Mg3Zn2S5 [R3m] (on the lattice of Cd3Zn2S5) was studied in r²SCAN (remark: without LO-TO splitting), where its highest phonon wavenumber at q = 0 (without LO–TO splitting) equals 381 cm^-1. Within r²SCAN, BiGaSeO6 [P312] (on the lattice of BiGaTeO6) (remark: without LO-TO splitting) is found to have a highest phonon wavenumber at q = 0 (without LO–TO splitting) of 652 cm^-1. CaCdVO4 [Cm] was studied in r²SCAN (remark: without LO-TO splitting), where its highest phonon wavenumber at q = 0 (without LO–TO splitting) equals 705 cm^-1. Cu2GeS2Se [Imm2] (+1% biaxial strain in the (001) plane, other dimensions held) was studied in MACE-MPA-0 (machine-learned potential) (remark: without LO-TO splitting), where its highest phonon wavenumber at q = 0 (without LO–TO splitting) equals 316 cm^-1. Si2S3O [C2] (+1% biaxial strain in the (010) plane) was studied in HSE12s (remark: without LO-TO splitting), where its highest phonon wavenumber at q = 0 (without LO–TO splitting) equals 1000 cm^-1. Li2InAlSe2S2 [C2] was studied in GGA-PBEsol (remark: without LO-TO splitting), where its highest phonon wavenumber at q = 0 (without LO–TO splitting) equals 440 cm^-1. InAl4P3As2 [Imm2] (-1.2% biaxial strain in the (001) plane) was studied in GGA-PBEsol (remark: without LO-TO splitting), where its highest phonon wavenumber at q = 0 (without LO–TO splitting) equals 446 cm^-1. GaAl2Sb3 [P3m1] was studied in PET-OMAD-S (machine-learned potential) (remark: without LO-TO splitting), where its highest phonon wavenumber at q = 0 (without LO–TO splitting) equals 321 cm^-1. Within SOGGA11, Mg2SeTe [R-3m] (+1% uniaxial strain along [1-100]) (remark: without LO-TO splitting) is found to have a highest phonon wavenumber at q = 0 (without LO–TO splitting) of 313 cm^-1. Within r²SCAN, B3N2P [I-4m2] (remark: without LO-TO splitting) is found to have a highest phonon wavenumber at q = 0 (without LO–TO splitting) of 1050 cm^-1. strontium gallate (SrGa2O4) [Pnma] (on the lattice of SrAl2O4) was studied in MACE-MPA-0 (machine-learned potential) (remark: without LO-TO splitting), where its highest phonon wavenumber at q = 0 (without LO–TO splitting) equals 667 cm^-1. Au2BrI [P-42_1m] was studied in r2SCAN+D3(BJ) (remark: without LO-TO splitting), where its highest phonon wavenumber at q = 0 (without LO–TO splitting) equals 228 cm^-1.